Pd2Ge2TeSe in P21 was studied in r²SCAN, where its N(E) within ~0.4 eV of EF equals 0.263 states/eV per atom.
BaBi2 in Cmcm was studied in BLYP, where its V/N equals 41.7 A^3/atom.
When LiTaO3 (R3c) is measured, the smallest direct gap is 4.9 eV (298 K). LiTaO3 in Cmcm was studied in GLLB-SC, where its theoretical minimum vertical band gap equals 6.321 eV.
HfZrTiPtS8 in P2/m was studied in HSE06, where its theoretical minimum vertical band gap equals 1.206 eV and its median energy of optical transitions equals 4.220 eV.